harmonic transition-state theory on rev-vdW-DF2 run on SiBrI_ads → SiBr_ads + I_ads on silicon-terminated tetragonal WSi2(112) (remark: this method missed its lab check on barriers; the saddle is mainly another motion than the bond's breaking) finished: log10 kf(200 °C) in s⁻¹ = 11.7, log10 kf(300 °C) in s⁻¹ = 11.8, log10 kf(400 °C) in s⁻¹ = 11.9, log10 kb (s⁻¹ per site, unit coverages) at 300 °C = 9.4
DD-RSH-CAM run on rhombohedral germanium monotelluride, Cr interstitial (remark: a lower state may be missing; a further charge may be stable; this method missed its lab check) finished: lowest stable charge state = 0.00 e
r2SCAN+rVV10 run on HfSiO4 with an amorphous structure, one H2O molecule (remark: not checked against measurements; a learned potential made the glass; for the intact gas, which may also react with the glass; in some cells a lower path may be missing, or the barrier is only a lower bound for its path, or the gas only turns or shifts at the saddle, or one of the path's saddles is unconfirmed, so the barrier may be too low) finished: gas permeation barrier, taken as the maximum insertion energy along the easiest path through the glass with respect to the free gas (median of 5 supercells) = 0.32 eV, permeation barrier including zero-point energy, from the gas phase to the top of the easiest path through the glass (median over 5 cells) = 0.43 eV, median of ETS − E_min for diffusion over 5 cells (TS: highest point of the easiest path through the glass, min: lowest-energy site) = 1.59 eV, ZPE-corrected Ea for diffusion (energy maximum on the lowest-barrier route through the amorphous solid, relative to the deepest site, median of 5 cells) = 1.59 eV
r2SCAN molecular dynamics run on silicon dioxide, oxygen recoil atom, α-quartz structure, bonded to 2 Si, 180-atom cell at 0 K, kicked along [0.45 0.55 -1 -0.62], 48° from pointing at a bonded neighbour, on a line that passes 0.6 Å from the O atom 4.5 Å ahead (remark: this method missed its lab check in oxides; from the kinematics of one head-on collision with a free atom) finished: minimum hydrogen ion kinetic energy to reach the recoil threshold for any stable defect = 96.8 eV, minimum helium ion kinetic energy to reach the recoil threshold for any stable defect = 33.7 eV, minimum boron ion kinetic energy to reach the recoil threshold for any stable defect = 22.4 eV, minimum fluorine ion kinetic energy to reach the recoil threshold for any stable defect = 21.8 eV, minimum argon ion kinetic energy to reach the recoil threshold for any stable defect = 26.4 eV, minimum arsenic ion kinetic energy to reach the recoil threshold for any stable defect = 37.2 eV
a collision-limit estimate on r2SCAN-D4//PBE0-D3(BJ) with Lindemann falloff run on gas-phase reaction WOF2 → WF2 + O (remark: not checked against measurements; the program warned about an electronic state; spin-orbit coupling is treated only roughly; a ground state's spin is unsure) finished: log10 of the upper-bound rate coefficient in s⁻¹ (300 °C, 100 Pa N2 buffer gas) = -56.3
ωB97M-V/SMD//B3LYP-D4 with no outer waters and a literature proton hydration energy run on H⁺ dissociation from C3H8NO3⁺ (the conjugate acid of C3H7NO3) in aqueous medium, ligand, in any protonation state: L-serinate (remark: this method missed its lab check; the method's mean absolute error on like measurements is 3.0 log units) finished: pKa (25 °C) = 0.0, ΔrG° at 25 °C = -0.1 kJ/mol
ωB97X-D3(BJ) run on gaseous GeCl3(NEtMe)⁺, doublet, cation of: trichloro(ethylmethylamino)germane (remark: the ion is at best metastable) finished: distance between the central Ge atom and a coordinating Cl atom = 2.086 Å, Ge–N interatomic distance = 1.935 Å, Cl–Ge–Cl valence angle = 114 degrees, min ∠Cl-Ge-N = 103 degrees, widest Cl–Ge–N angle = 106 degrees
HSE06 run on O dangling bond (backed by one Si) near the interface of SiO2 on Si0.5Ge0.5(001) strained to Si, 5.5 Å into the amorphous SiO2 from interface 1, Fermi level at the VBM of Si0.5Ge0.5, against H2 molecules (remark: one site in one model; not checked against measurements) finished: E_f from the H-passivated site, q = -1 = 2.50 eV
r2SCAN ΔSCF on r2SCAN+rVV10 geometries run on unpassivated silicon (100) in the p(2×2) tilted-dimer structure, surface Si atom (bonded to H and 3 Si; 0.3 Å below the adsorbate-free surface's top heavy atom) beside reacted MeSH (split into CH3S (on Si) and H (on Si)), coverage 0.85 per nm² (remark: its lab check passed, but had no case like this; other products may be lower) finished: Si 2p3/2 core-electron binding energy (CEBE) from the adsorbate-free substrate's vacuum level on a scale anchored to one measured line = 104.34 eV, XPS chemical shift of Si 2p3/2 from the substrate component = 0.10 eV, initial-state contribution to the Si 2p3/2 core-level shift relative to the substrate peak = -0.17 eV, final-state contribution to the Si 2p3/2 core-level shift relative to the substrate peak = 0.27 eV
r2SCAN-D4/SMD//B3LYP-D4 run on aqueous cleavage of the In-N bond of [In(OH)3-NH2]⁻ (a cluster model of InN in an alkali) by F⁻, 3 further explicit waters, etchant at 1 mol/L, a path on which the metal first binds the new group (remark: this method missed its lab check; continuum solvation is poor at so high a charge; includes the metal's uptake of water; the metal may hold too few waters) finished: Gibbs free energy of the reactant complex relative to the separated reactants at 25 °C = -29.3 kJ/mol, G_rel of the 1st TS (forming In–F bond, 25 °C, zero at separated reactants) = -14.6 kJ/mol, relative Gibbs energy ΔG of the intermediate (bond uncleaved, incoming non-water group bound to the metal, 25 °C, separated reactants as zero) = -35.5 kJ/mol, G_rel(TS2) at 25 °C (In–N bond rupture, isolated reactants = 0) = -8.3 kJ/mol, ΔG(separated reactants → product complex) at 25 °C = -22.4 kJ/mol
B2GP-PLYP-D3(BJ)//ωB97X-D3(BJ) run on gas-phase negative ion formation via e⁻ + PO2F → PO2 + F⁻ (remark: not checked against measurements) finished: thermochemical threshold at 0 K = 1.69 eV
a collision-limit estimate on r2SCAN-D4//PBE0-D3(BJ) run on gas-phase reaction Fe(C6H6)(chd) → Fe(chd) + C6H6, chd: 1,3-cyclohexadiene (remark: not checked against measurements) finished: upper-limit estimate of log10(k∞ / s⁻¹) at T = 200 °C = -8.4, upper-limit estimate of log10(k∞ / s⁻¹) at T = 300 °C = -3.4, upper-limit estimate of log10(k∞ / s⁻¹) at T = 400 °C = 0.1
optB88-vdW//rev-vdW-DF2 run on the reaction acac* + N2H4* → Hacac* + NH2NH* on Ru(0001), Hacac: acetylacetone (enol), acac: acetylacetonate (remark: the same calculation in rev-vdW-DF2 missed its lab check; close to its periodic image, so may depend on the cell's size; a lower minimum lies just before the saddle) finished: reaction barrier referenced to the separately adsorbed reactants = 0.14 eV
r2SCAN+rVV10 run on rutile-structured TiO2 with Ti-site co-substitution of 2 Y and 1 Mo per 8-f.u. supercell, lowest arrangement found, stress-free, space group Imm2 (remark: not checked against measurements) finished: average length of the bonds to titanium = 1.919 Å, shortest Ti–ligand distance = 1.785 Å, effective coordination number (ECN) of titanium = 5.1, largest deviation of Ti from its ideal lattice site = 0.44 Å, average length of the bonds to molybdenum = 1.787 Å, shortest Mo–ligand distance = 1.744 Å
harmonic transition-state theory on RPBE//rev-vdW-DF2 run on reaction Ti(CH3NCH2)(N(CH3)2)3* → Ti(N(CH3)2)3* + CH3NCH2* on Si-terminated C54-TiSi2(111) (remark: the surface itself rearranges) finished: log10 kf(200 °C) in s⁻¹ = 0.6, log10 kf(300 °C) in s⁻¹ = 2.7, log10 kf(400 °C) in s⁻¹ = 4.2, log10 kb (s⁻¹ per site, unit coverages) at 300 °C = -1.4
HSE06+rVV10 on r2SCAN+rVV10 geometries run on Re single atom on a free-standing 1H-MoS2 monolayer with a single O-for-S substitution in the top S layer, where it lands from above, in a periodic sheet of 81 atoms finished: HOMO level, with the atom-side vacuum level as zero = -5.59 eV, E_LUMO − E_vac (atom side) = -4.42 eV
r2SCAN+rVV10 run on native copper oxide modeled as Cu2O(100) with 5.6 bridging OH nm⁻², HfI4 adsorbed, 1.43 nm² cell (remark: includes a rearrangement of the surface) finished: adsorption-induced dipole moment per cell, positive if its positive end points away from the surface = -0.67 e Å, adsorption-energy ZPE correction = -0.01 eV, harmonic adsorption entropy at 250 °C and 1 bar = -194 J/(mol K)
r2SCAN+rVV10 run on wurtzite AlN with 16.7% In on the cation sublattice, stress-free, one quasi-random Al40In8N48 cell (remark: this method missed its lab check) finished: ε∞ perpendicular to c = 4.58, ion-clamped dielectric constant parallel to c = 4.79
r2SCAN + SOC run on cubic niobium monocarbide, r2SCAN structure finished: product of bulk resistivity and electron mean free path, ρ₀λ, for constant mean free path = 7.16 ×10⁻¹⁶ Ω m²
DD-PBE0 on HSE06 geometries run on zinc-blende SiGe [F-43m], Cu on Si's site, an ordered alloy, charge -2, spin 1/2, about Cs symmetry, nucleus: Cu with 4 Ge at 2.32 to 2.36 Å, part of the defect, 2.36 Å from the atom with the most spin (remark: transition-metal guests' couplings missed their lab check; the orbital term is left out, and may be large) finished: dipolar ⁶³Cu hyperfine coupling A_dip (A∥ = A_iso + 2A_dip) = 47.2 MHz
r2SCAN-D4//ωB97X-D3(BJ) (ωB97X-V for some structures) run on gas-phase oxidative addition MoCp(CO)(NO) + HI → MoHCpI(CO)(NO) (remark: the same calculation in ωB97M-V missed its lab check on transition metals' reaction enthalpies) finished: ΔH_rxn at 298 K = -196.3 kJ/mol
rev-vdW-DF2 run on MoOI3* → MoOI2* + I* on Mo(110) precovered with 14.3 Si/nm², 1.12 nm² cell finished: stretched Mo-I bond length in the TS geometry (bond breaking) = 3.31 Å, rigid-slab imaginary frequency at the first-order saddle point, given as a positive number = 32 cm⁻¹, q_ads(TS), net Bader charge = -1.84 e, ZPVE correction to the forward barrier height = 0.00 eV
ωB97M-V//ωB97X-D3(BJ) run on gas-phase ion-pair formation e⁻ + SnMe(NMe2)3 → SnMe(NMe2)2⁺ + NMe2⁻ + e⁻ (remark: not checked against measurements) finished: thermochemical threshold at 0 K = 8.14 eV
HISS + transition-state theory with a kT/h prefactor run on a Si dangling bond (backed by three O) near the interface of SiO2 on Si0.75Ge0.25(001) strained to Si, 3.6 Å into the amorphous SiO2 from interface 2, total charge 0, reaction: Si-H + HF → Si-F + H2 (remark: one path at one site in one model; the products have a lower arrangement; not checked against measurements) finished: log10(k_reverse [s⁻¹]) at 125 °C, incl. ZPE = -22.8, log10(k_reverse [s⁻¹]) at 400 °C, incl. ZPE = -8.0